Computed values

Sc4O in Pm-3m, no. 221 was studied in r²SCAN, where its near-Fermi-level density of states (DOS, window half-width ≈ 0.2 eV) equals 1.748 states/eV per atom.
PbZnAs2 in I-42d, no. 122 (external pressure of 2 GPa) was studied in optB88-vdW, where its near-Fermi-level density of states (DOS, window half-width ≈ 0.2 eV) equals 0.078 states/eV per atom.
Within LDA, AgPdMg2 in P4/mmm, no. 123 is found to have a near-Fermi-level density of states (DOS, window half-width ≈ 0.2 eV) of 0.333 states/eV per atom.
Within r²SCAN, Cd3SnSSe3 in R3m, no. 160 is found to have a near-Fermi-level density of states (DOS, window half-width ≈ 0.2 eV) of 0.099 states/eV per atom.
Hf3S2Se2Te2 in P3m1 (-0.75% biaxial strain in the (0001) plane) was studied in r²SCAN+D3(BJ), where its near-Fermi-level density of states (DOS, window half-width ≈ 0.2 eV) equals 0.180 states/eV per atom, its strain-induced change in total energy equals 1.197 meV atom⁻¹ and its mean in-plane stress (negative in compression) equals -0.993 GPa.
Rh3Ti2Mg in P4/mmm, no. 123 was studied in r²SCAN+rVV10, where its near-Fermi-level density of states (DOS, window half-width ≈ 0.2 eV) equals 0.680 states/eV per atom.
HgRh2Ca2 in Immm, no. 71 was studied in r²SCAN+SOC, where its near-Fermi-level density of states (DOS, window half-width ≈ 0.2 eV) equals 0.586 states/eV per atom.
ZnPt2Rh in Cmmm, no. 65 ((001)-plane biaxial strain: -1.5%) was studied in HSEsol, where its near-Fermi-level density of states (DOS, window half-width ≈ 0.2 eV) equals 0.548 states/eV per atom, its mean carrier speed at the Fermi energy equals 6.420 10⁵ m/s and its mean in-plane stress (negative in compression) equals -6.420 GPa.
AgNi7 in Fm-3m, no. 225 was studied in SCAN, where its near-Fermi-level density of states (DOS, window half-width ≈ 0.2 eV) equals 1.136 states/eV per atom, its DOS spin polarization near EF equals -78.19 % and its max. atomic spin moment ms equals 0.819 μB.
Within r²SCAN, Zr5Si in Cmmm, no. 65 is found to have a near-Fermi-level density of states (DOS, window half-width ≈ 0.2 eV) of 1.256 states/eV per atom, a Drude ħω_p (rms average over x, y and z) of 3.036 eV and a ⟨ρλ⟩ (orientational average) of 13.85 10⁻¹⁶ Ω m².
A15 SnTa3 ((001)-plane biaxial strain: -2.4%) was studied in GGA-PBEsol, where its near-Fermi-level density of states (DOS, window half-width ≈ 0.2 eV) equals 1.061 states/eV per atom, its strain-induced change in total energy equals 21.89 meV atom⁻¹ and its mean in-plane stress (negative in compression) equals -9.207 GPa.
Within GGA-PBEsol, HfAgCu4 in F-43m is found to have a near-Fermi-level density of states (DOS, window half-width ≈ 0.2 eV) of 0.537 states/eV per atom, a shear modulus (VRH average) of 75.23 GPa, a Young's modulus (Voigt–Reuss–Hill average) of 195.7 GPa, a second-order elastic constant C11 of 250.6 GPa, a second-order elastic constant C12 of 119.7 GPa and a second-order elastic constant C44 of 82.55 GPa.
AlTaC2 in P4/mmm, no. 123 was studied in GGA-PBEsol, where its near-Fermi-level density of states (DOS, window half-width ≈ 0.2 eV) equals 0.226 states/eV per atom, its mean carrier speed at the Fermi energy equals 5.098 10⁵ m/s, its shear modulus (VRH average) equals 178.1 GPa, its Young's modulus (Voigt–Reuss–Hill average) equals 438.6 GPa, its second-order elastic constant C11 equals 530.6 GPa and its second-order elastic constant C12 equals 176.6 GPa.
Within SCAN, PdSrSi in P6_3/mmc, no. 194 is found to have a near-Fermi-level density of states (DOS, window half-width ≈ 0.2 eV) of 0.868 states/eV per atom.
BaNiGa2 in R-3m was studied in r²SCAN, where its near-Fermi-level density of states (DOS, window half-width ≈ 0.2 eV) equals 0.725 states/eV per atom, its mean carrier speed at the Fermi energy equals 4.477 10⁵ m/s, its Drude ħω_p (rms average over x, y and z) equals 4.759 eV, its free-carrier plasma energy in the ab plane equals 5.452 eV, its Drude ħω_p (c-axis component) equals 2.914 eV and its ⟨ρλ⟩ (orientational average) equals 11.78 10⁻¹⁶ Ω m².
CuPt3Y2 in R-3m, no. 166 (lattice fixed to that of Y2Ru3Cu) was studied in OFR2, where its near-Fermi-level density of states (DOS, window half-width ≈ 0.2 eV) equals 0.558 states/eV per atom.